compound & case & functional & remark & result \\
\hline
gas-phase reaction MgH2 + NH3 → MgH(NH2) + H2 & - & r2SCAN-D4//PBE0-D3(BJ) & not checked against measurements & reaction enthalpy at 298 K -50.2 kJ/mol \\
otherwise clean GaAs(001)-c(4×4)β & reaction Cl* → Cl(g) (desorption of a radical) at a surface As atom, a neighbouring As bears nothing, the dimer is the middle one of its block, 1.28 nm² cell & rev-vdW-DF2//r2SCAN+rVV10 & not checked against measurements; the surface rearranged as it relaxed & desorption energy, ΔE_des 1.98 eV \\